DFT results

DFT-LDA gives Hf incorporated on the Sc sublattice (Hf_Sc) in intermetallic ScNi2Ga in Fm-3m (1-in-8 replacement) a mean density of states in a window of roughly ±0.4 eV centred on EF of 0.650 states/eV per atom.

HSE06+D3(BJ) gives a neutral Se vacancy (site 2 of 6) in Hf4PtSe6Te4 in P3m1 (45-atom cell) a mean density of states in a window of roughly ±0.4 eV centred on EF of 0.220 states/eV per atom.

GGA-PBEsol predicts that intermetallic Ta2NbRu4Co5 in Pm has a mean density of states in a window of roughly ±0.4 eV centred on EF of 1.071 states/eV per atom.

r²SCAN+SOC predicts that Ge1 Sc2 Te1 in R3m has a mean density of states in a window of roughly ±0.4 eV centred on EF of 0.267 states/eV per atom.

HSE gives intermetallic Ca2PtPdSn4 in Amm2 a mean density of states in a window of roughly ±0.4 eV centred on EF of 0.280 states/eV per atom.

GGA-PBEsol gives a neutral In interstitial in In7Te in Fm-3m (32-atom cell) a mean density of states in a window of roughly ±0.4 eV centred on EF of 0.435 states/eV per atom.

GGA-PBEsol predicts that As3 P1 Pu4 in Pm-3m has a mean density of states in a window of roughly ±0.4 eV centred on EF of 3.029 states/eV per atom, a spin polarization ratio near the Fermi energy of 96.52 % and a largest on-site spin moment of 4.628 μB.

GGA-PBEsol predicts that intermetallic Hf3TiRu2 in Amm2 has a mean density of states in a window of roughly ±0.4 eV centred on EF of 0.968 states/eV per atom and a ΔH_mix relative to Hf2Ru (I4/mmm) and Ti2Ru (I4/mmm) of 21.64 meV/atom.